Simulation summary

Crystal, Symmetry, Case, Theory, Remark, Result
TiRu7, Fm-3m, -, rSCAN, -, density of states within about 0.2 eV of the Fermi energy 1.065 states/eV per atom
Y2IrPd3, R-3m, at 4 gigapascals, HISS, -, density of states within about 0.2 eV of the Fermi energy 0.516 states/eV per atom
C5H9NO6S, P-1, -, rVV10, doubtful, average electron effective mass 4.13 m₀
Na2CaGe, Fm-3m, -, GGA-PBEsol, -, C11 23.77 GPa; C12 27.11 GPa; C44 31.51 GPa
MgSc2GeN4, I-42m, -1.5% strain applied along the [100] axis, DD-PBE0, -, calculated smallest direct gap 4.404 eV
FePt2Zn, P4/mmm, +2.4% biaxial strain in the (001) plane, r²SCAN, -, density of states within about 0.2 eV of the Fermi energy 0.464 states/eV per atom; average Fermi velocity 5.263 10⁵ m/s; spin polarization near EF -59.34 %; largest on-site spin moment 3.315 μB; strain energy Es 12.04 meV/atom; mean in-plane normal stress in the tension-positive convention 5.436 GPa
HfZrO2Se2, Pmm2, at 2.5 gigapascals, GGA-PBEsol, -, longest Se–X distance (X = first-shell neighbor) 2.750 angstrom; volumetric strain -2.334 %
MgMnO2, P21/m, +1.5% shear strain between [100] and [010], mBJ, -, net magnetic moment μ 0.0 Bohr magnetons per atom
Y4HfZr3O14, R-3m, -, GGA-PBEsol, -, formation enthalpy -3.6 eV per atom
Mg2CdI6, C2/m, at 8 gigapascals, GLLB-SC, -, hole conductivity effective mass (directional harmonic mean) 0.715 m₀
RbSnTe2, I4/mcm, -, optB86b-vdW, doubtful: it includes the strain energy of another functional's geometry, formation enthalpy -0.6 eV per atom
Ag4Pb, R-3m, -, MACE-MPA-0 (machine-learned potential), -, lowest q = 0 optical phonon frequency ν_opt (minus sign if imaginary) 22.37 cm-1
In3GaP3Sb, Cm, -1.5% strain applied along the [010] axis, r²SCAN, -, a-axis lattice constant 13.95 angstrom; unit-cell edge length b 4.137 angstrom; c 7.358 angstrom; mass density 4.985 g/cm^3; average nearest-neighbor distance ⟨dNN⟩ 2.508 angstrom; shortest center-to-vertex distance in the P coordination polyhedron 2.387 angstrom
SrAg6Si2, P4/mmm, -, r²SCAN, -, V/N 19 Å³ per atom
CdZn3S2Te2, R3m, -, B3LYP, -, calculated smallest direct gap 1.014 eV
Ge5Si4C3, Pm, -, rMS-RPBEl, -, density of states within about 0.4 eV of the Fermi energy 0.072 states/eV per atom
MoPtSi, Cmmm, -, SevenNet-l3i5 (machine-learned potential), doubtful: it relaxed to a cell whose proportions differ from the given one's by over 8%, V/N 15 Å³ per atom
ScIn2Al2N5, R3m, -, HSE06, -, calculated smallest direct gap 1.431 eV
MnFeZrGe2, I-4m2, at 1.5 gigapascals, GGA-PBEsol, -, a-axis lattice constant 3.736 angstrom; c 10.54 angstrom; mass density 7.843 g/cm^3; average nearest-neighbor distance ⟨dNN⟩ 2.461 angstrom; shortest center-to-vertex distance in the Mn coordination polyhedron 2.350 angstrom; longest Mn–X distance (X = first-shell neighbor) 2.642 angstrom
In2B2NAs3, Amm2, -, r²SCAN, -, mass density 5.644 g/cm^3; average nearest-neighbor distance ⟨dNN⟩ 2.045 angstrom; a-axis lattice constant 2.724 angstrom; unit-cell edge length b 7.453 angstrom; c 14.20 angstrom; d_avg (In site to first-shell neighbours) 2.498 angstrom
Ba2TlO3F, P4/nmm, keeping the Ba2InO3F lattice, r²SCAN, -, average electron effective mass 0.32 m₀
RhAlCu2, Pmm2, -, r²SCAN, -, density of states within about 0.2 eV of the Fermi energy 0.388 states/eV per atom; G_Hill 73.03 GPa; Young's modulus E in the Hill approximation 191.7 GPa; Poisson's ratio νH in the Hill approximation 0.313; longitudinal wave velocity of the polycrystalline aggregate 5.677 km s⁻¹; aggregate shear-wave velocity VS 2.964 km s⁻¹
BaNaBiS3, P21/m, -, GGA-PBEsol, -, V/N 26 Å³ per atom
CaPt4In2Sn, R-3m, -, optB88-vdW, -, density of states within about 0.2 eV of the Fermi energy 0.383 states/eV per atom